NbGe2 [P6222] by r²SCAN => heat of formation -0.3 eV per atom [measured: formation enthalpy -87.1 kJ/mol, or -0.301 eV/atom (hexagonal, 298 K, derived from disproportionation temperature and thermodynamic data)]
Ba8GeW16O51(TeO3)7 [Cm] by r²SCAN => heat of formation -2.3 eV per atom
Ba5In4Bi5 [P4nc] by r2SCAN+rVV10 => heat of formation -0.8 eV per atom
tetragonal V-Ni compound VNi [No. 123] by r²SCAN => heat of formation -0.2 eV per atom
tetragonal LiCu₇Zn₁₆Al₈S₃₂ [No. 121] by B3LYP => heat of formation -1.1 eV per atom
Bi16Sc15InO48 [R3] by r2SCANh => heat of formation -2.5 eV per atom
monoclinic Nb₂Te (niobium telluride) [No. 11] by r2SCAN+D4 => heat of formation -0.3 eV per atom
Ca2AsBr [R-3m] by r²SCAN => heat of formation -1.8 eV per atom
kesterite Ag₂ZnSnTe₄ by r²SCAN => heat of formation -0.3 eV per atom
monoclinic Sc₃Te₂Se [No. 12] by r2SCAN+rVV10 => heat of formation -1.5 eV per atom
rhombohedral PbAu₃O₆ (lead gold oxide) [No. 148] by r²SCAN => heat of formation -0.3 eV per atom
NaCu3Ru4O12 [Im-3] by r²SCAN => heat of formation -1.1 eV per atom
tetragonal Sc₂TcSi₂ (scandium technetium silicide) [No. 127] by r²SCAN => heat of formation -0.8 eV per atom
tetragonal W-Mo compound W₂Mo₃ [No. 139] by r²SCAN => heat of formation 0.0 eV per atom
rhombohedral YInTe₂ (yttrium indium telluride) [No. 166] by r2SCAN+rVV10 => heat of formation -1.1 eV per atom
orthorhombic Ca-Ir-Sn compound CaIrSn [No. 62] by r2SCAN+rVV10 => heat of formation -0.6 eV per atom
cubic Pb₈ZrTi₇O₂₄ (lead zirconium titanium oxide) [No. 221] by HSE => heat of formation -2.3 eV per atom
Mo2RuB2 [Pnnm] by r²SCAN => heat of formation -0.4 eV per atom
monoclinic NiTeO₄ [No. 14] by r2SCAN+U+rVV10 => heat of formation -1.2 eV per atom
tetragonal SrNdCrO₄ (strontium neodymium chromium oxide) [No. 107] by HSE => heat of formation -2.9 eV per atom
cubic Ca-Ru-Ga compound Ca₃Ru₄Ga₄ [No. 217] by r²SCAN => heat of formation -0.4 eV per atom
Ba2InSbSe5 [Cmc21] by r2SCAN+rVV10 => heat of formation -1.4 eV per atom
Ta5W2 [R-3m] by r2SCAN+rVV10 => heat of formation -0.1 eV per atom
rock-salt ScSe [Fm-3m] by r²SCAN => heat of formation -1.8 eV per atom